{"formula": "aluminum nitride (AlN)", "case": "pair made of Al-site Ge and Al-site Zr, charge +1, spin 1/2, about Cs symmetry, nucleus: N with 1 Ge at 1.85 Å, 2 Al at 1.91 Å and 1 Zr at 2.24 Å, 2.24 Å from the atom with the most spin", "xc": "r²SCAN on HSE06 geometries", "remark": "this charge is never the stable one; rough, as it's sensitive to the k-mesh; in a test radical the isotropic part was over 25% off the all-electron value", "isotropic part of the nitrogen-14 hyperfine tensor [MHz]": 4.94, "nitrogen-14 anisotropic hyperfine parameter (A∥ − a)/2 [MHz]": 0.60}
{"formula": "gallium(III) nitride (GaN)", "case": "pair made of Ga-site Sc and a vacant N site, charge -1, spin 1, about Cs symmetry, nucleus: N with 4 Ga at 1.94 to 2.00 Å, 3.14 Å from the atom with the most spin", "xc": "PBEsol on HSE06 geometries", "remark": "the ground state is unsure", "isotropic part of the nitrogen-14 hyperfine tensor [MHz]": 20.1, "nitrogen-14 anisotropic hyperfine parameter (A∥ − a)/2 [MHz]": 1.58, "e²Qq/h (¹⁴N) [MHz]": 0.36, "N↑ − N↓ in the atom's Voronoi cell [electrons]": 0.082}
{"formula": "h-boron nitride", "case": "pair made of B-site Al and B-site Be, at the measured lattice, charge 0, spin 1/2, about C1 symmetry, nucleus: N with 3 B at 1.43 to 1.47 Å, 2.46 Å from the atom with the most spin", "xc": "r²SCAN on HSE06 geometries", "remark": "in a test radical the isotropic part was over 25% off the all-electron value", "isotropic part of the nitrogen-14 hyperfine tensor [MHz]": 3.14, "nitrogen-14 anisotropic hyperfine parameter (A∥ − a)/2 [MHz]": 1.59}